{"compound": "monoclinic MnAlCl6", "space_group": "C2", "method": "r²SCAN+rVV10", "remark": "the magnetic order is undecided", "net magnetic moment μ [μB per atom]": 0.50}
{"compound": "tetragonal FeBe8Ge3Si4P16", "space_group": "I-4", "method": "r2SCAN meta-GGA", "remark": "the magnetic order is undecided", "net magnetic moment μ [μB per atom]": 0.12}
{"compound": "triclinic Cs2PbO2", "space_group": "P-1", "method": "r2SCAN meta-GGA", "net magnetic moment μ [μB per atom]": 0.00}
{"compound": "TaMn2", "space_group": "P63/mmc", "method": "r2SCAN meta-GGA", "net magnetic moment μ [μB per atom]": 0.00}
{"compound": "Rb2NiO2", "space_group": "I4/mmm", "method": "r2SCAN meta-GGA", "net magnetic moment μ [μB per atom]": 0.00}
{"compound": "cubic CsWN2", "space_group": "Fd-3m", "method": "r2SCAN meta-GGA", "net magnetic moment μ [μB per atom]": 0.00}
{"compound": "MgRhO3", "space_group": "P21/m", "method": "r2SCAN meta-GGA", "remark": "the magnetic order is undecided", "net magnetic moment μ [μB per atom]": 0.20}
{"compound": "monoclinic InSb3Se6", "space_group": "P2_1/m", "method": "HSE06+D3", "net magnetic moment μ [μB per atom]": 0.00}
{"compound": "SbAsTe3", "space_group": "Pnma", "method": "r²SCAN+D4", "net magnetic moment μ [μB per atom]": 0.00}
{"compound": "tetragonal Ga4GeAs2Se", "space_group": "I-42m", "method": "r²SCAN+rVV10", "net magnetic moment μ [μB per atom]": 0.00}
{"compound": "W7TeO24", "space_group": "P1", "method": "r2SCAN meta-GGA", "net magnetic moment μ [μB per atom]": 0.00}
{"compound": "tetragonal ZrNbN2", "space_group": "P4/mmm", "method": "r2SCAN meta-GGA", "net magnetic moment μ [μB per atom]": 0.00}
{"compound": "smirnite (Bi2O2(TeO3))", "method": "r²SCAN+D4", "net magnetic moment μ [μB per atom]": 0.00}
{"compound": "half-Heusler ZrRuSb", "method": "r²SCAN+rVV10", "net magnetic moment μ [μB per atom]": 0.00}
{"compound": "trigonal Ge2Sb2S5", "space_group": "P-3m1", "method": "r²SCAN+rVV10", "net magnetic moment μ [μB per atom]": 0.00}
{"compound": "2H-AgInO2", "method": "r2SCAN meta-GGA", "net magnetic moment μ [μB per atom]": 0.00}
{"compound": "orthorhombic BaAl2Te2Se2", "space_group": "Cccm", "method": "r²SCAN+rVV10", "net magnetic moment μ [μB per atom]": 0.00}
{"compound": "trigonal Rb2Cd3SnP4", "space_group": "P-3m1", "method": "HSE06+D3", "net magnetic moment μ [μB per atom]": 0.00}
{"compound": "cubic La4Ir6O19", "space_group": "I23", "method": "r2SCAN meta-GGA", "remark": "the magnetic order is undecided", "net magnetic moment μ [μB per atom]": 0.00}
{"compound": "hexagonal CaPt4In6", "space_group": "P-6m2", "method": "r2SCAN meta-GGA", "net magnetic moment μ [μB per atom]": 0.00}
{"compound": "hexagonal Eu2Co2I", "space_group": "P6_3/mmc", "method": "r2SCAN meta-GGA", "remark": "the magnetic order is undecided", "net magnetic moment μ [μB per atom]": 2.33}
{"compound": "orthorhombic SrYCuTe3", "space_group": "Cmcm", "method": "r²SCAN+rVV10", "net magnetic moment μ [μB per atom]": 0.00}
{"compound": "α-Ag3VO4", "method": "r²SCAN+rVV10", "net magnetic moment μ [μB per atom]": 0.00}
{"compound": "Na3Sr2TaO6", "space_group": "C2/m", "method": "r2SCAN meta-GGA", "net magnetic moment μ [μB per atom]": 0.00}
{"compound": "tetragonal NdTiGe", "space_group": "P4/nmm", "method": "r2SCAN meta-GGA", "remark": "4f moments left out; the magnetic order is undecided", "net magnetic moment μ [μB per atom]": 0.55}
{"compound": "tetragonal MgIn2Te4", "space_group": "I-4", "method": "HSE06 hybrid DFT", "net magnetic moment μ [μB per atom]": 0.00}
{"compound": "chalcopyrite NaPN2", "space_group": "I-42d", "method": "r²SCAN+rVV10", "net magnetic moment μ [μB per atom]": 0.00}
{"compound": "majindeite (Mg2Mo3O8)", "method": "r²SCAN+U", "net magnetic moment μ [μB per atom]": 0.00}
{"compound": "tetragonal CaMnC", "space_group": "P4_2/nnm", "method": "r²SCAN+rVV10", "net magnetic moment μ [μB per atom]": 0.00}
{"compound": "Ca2CdSe3", "space_group": "C2/c", "method": "r²SCAN+rVV10", "net magnetic moment μ [μB per atom]": 0.00}
{"compound": "monoclinic Ti5Ir", "space_group": "C2/m", "method": "r2SCAN meta-GGA", "remark": "the magnetic order is undecided", "net magnetic moment μ [μB per atom]": 0.00}
{"compound": "orthorhombic ordered Hg0.25Zn0.75O", "space_group": "Pmn2_1", "method": "r²SCANh", "net magnetic moment μ [μB per atom]": 0.00}